DFT results

- tetragonal Ga₄BP₅ (space group I4̄m2): B3LYP calculated bandgap 1.99 eV
- HfZrSTeSe2 (space group Pm): r²SCAN+rVV10 calculated bandgap 0.19 eV
- orthorhombic indium copper antimonide (In₂CuSb) (space group Amm2): r2SCAN calculated bandgap 0.00 eV
- orthorhombic C₈O₄Te₂ (space group Pnnm), +3% (001) biaxial strain, out-of-plane dimension fixed: DSH calculated bandgap 2.97 eV
- RbYbO2 (space group R-3m): mBJ (remark: 4f levels left out) calculated bandgap 5.49 eV
- Cu3NO3Se (space group R3c): HLE17 calculated bandgap 0.62 eV
- monoclinic Se₂Br (space group C2/m): evGW0@r²SCAN calculated bandgap 1.22 eV
- trigonal magnesium lutetium sulfide (MgLu₂S₃) (space group P3̄m1): HSE03 calculated bandgap 0.00 eV
- rhombohedral MoPd₄ intermetallic (space group R3̄m): HSE06 calculated bandgap 0.00 eV
- trigonal barium manganese osmium oxide (BaMnOsO₆) (space group P312), uud state: PBEsol calculated bandgap 0.00 eV
- D019 Co₃W, (0001) biaxial strain, ε = +1.2%: HSE06 calculated bandgap 0.00 eV
- tetragonal MgSnBi₂ intermetallic (space group I4̄2d), 6 GPa: revPBE0 calculated bandgap 0.86 eV
- tetragonal AsOF (space group P4₁2₁2): HSE03 calculated bandgap 3.27 eV
- K2IrF6 (space group P-3m1): r2SCAN calculated bandgap 0.00 eV
- Ba2AcLaO4I2 (space group Cm): HSE06 calculated bandgap 4.61 eV
- cubic zirconium arsenide (Zr₃As₄) (space group I4̄3d): mTASK calculated bandgap 0.00 eV